LaAu<sub>3</sub>SiAl (space group #10) was studied in RPBE, where its formation energy per atom equals -0.52 eV per atom. Within DFT (PBE), TlKBr<sub>2</sub> (space group #164) is found to have a formation energy per atom of -1.37 eV per atom. Hf<sub>8</sub>C<sub>3</sub>N<sub>3</sub> (space group #12) was studied in LAK (remark: doubtful: it includes the strain energy of another functional's geometry), where its formation energy per atom equals -1.22 eV per atom. delta′-NbN (space group P63/mmc) was studied in revPBE (remark: doubtful: it includes the strain energy of another functional's geometry), where its formation energy per atom equals -1.00 eV per atom. Experimentally, NbN (phase not stated) has a formation enthalpy of -56.2 kcal/mol (298 K). Within SCAN, Ti<sub>2</sub>CaSrO<sub>6</sub> (space group #38) (remark: doubtful: it includes the strain energy of another functional's geometry) is found to have a formation energy per atom of -3.51 eV per atom. Within RPBE, rock-salt CaTe (space group Fm-3m) is found to have a formation energy per atom of -1.63 eV per atom. Measurements on it find a formation enthalpy of -263.6 kJ/mol (B1, 298.15 K). Within PET-OMat-S (machine-learned potential), GaIn<sub>2</sub>NAs<sub>2</sub> (space group #8) is found to have a formation energy per atom of -0.13 eV per atom. Within PET-MAD-S 1.6 (machine-learned potential), W<sub>2</sub>S<sub>3</sub>Se (space group #164) (P-3m1 order with 5% unlike pairs) (remark: doubtful: it includes the strain energy of another functional's geometry) is found to have a formation energy per atom of -0.84 eV per atom. CaBeO<sub>2</sub> (space group #122) was studied in DFT (PBEsol), where its formation energy per atom equals -2.78 eV per atom. Within PBE+D3(BJ), BiNbC2 (space group R3m) is found to have a formation energy per atom of 0.77 eV per atom. Within DFT (PBEsol), Ni<sub>2</sub>FeCr (space group #47) is found to have a formation energy per atom of 0.01 eV per atom. Within PET-OMat-S (machine-learned potential), CrTiN (space group #65) is found to have a formation energy per atom of -0.90 eV per atom.